Calculated properties

RPBE-D3//r2SCAN+rVV10 run on SiMe3(NEt2) adsorbed on Si(100)-(2×1), with one Cl on each dimer atom, coverage 0.85 per nm², intact (remark: not checked against measurements; the gap nearly closes, so it's sensitive to the cell and method) finished: adsorption energy E_ads (negative = exothermic) = -0.48 eV
r2SCAN+rVV10//rev-vdW-DF2 run on SiCl2F2 adsorbed on NiSi(111) exposing both Ni and Si atoms (remark: the same calculation in rev-vdW-DF2 missed its lab check) finished: E_ads (negative if bound) = -0.37 eV, formation energy with HF(g), SiH4(g), HCl(g) and H2(g) as reference species = -4.78 eV
optB88-vdW run on EtCOOH adsorbed on bare C54-TiSi2(001), coverage 0.64 per nm², intact (remark: not checked against measurements; the thin slab distorts; the surface is metastable, as it has a lower form; a bond of the surface opens) finished: adsorption energy E_ads (negative = exothermic) = -2.10 eV
HSE06-D3//r2SCAN+rVV10 run on SiH3(NMe2) adsorbed on bare monoclinic HfO2(001), coverage 0.95 per nm², intact (remark: not checked against measurements; the surface is metastable, as it has a lower form; at best metastable, as a reacted form is lower in r2SCAN+rVV10; a bond of the surface opens) finished: adsorption energy E_ads (negative = exothermic) = -2.31 eV
rev-vdW-DF2//r2SCAN+rVV10 run on adsorbed H2S on hydroxylated alpha-Al2O3(0001), 15.3 bridging OH/nm², coverage 0.73 per nm², intact (remark: not checked against measurements) finished: adsorption energy E_ads (negative = exothermic) = -0.40 eV
rev-vdW-DF2 run on MoCl5/NiAl(110) adsorption system with a bare substrate, coverage 1.08 per nm², intact (remark: the same calculation in r2SCAN+rVV10 missed its lab check) finished: adsorption energy E_ads (negative = exothermic) = -3.15 eV
RPBE//rev-vdW-DF2 run on Si(CH3)3(N(C(CH3)(NCH3))(CH3)) on Cu(111) (remark: the same calculation in rev-vdW-DF2 missed its lab check) finished: E_ads (negative if bound) = 0.63 eV, formation energy with CH4(g), NH3(g), SiH4(g) and H2(g) as reference species = 7.04 eV
RPA@PBEsol//r2SCAN+rVV10 run on CF2 on bare TiO2 anatase (101), coverage 0.86 per nm², intact (remark: not checked against measurements; at best metastable, as a reacted form is lower in r2SCAN+rVV10) finished: adsorption energy E_ads (negative = exothermic) = -1.13 eV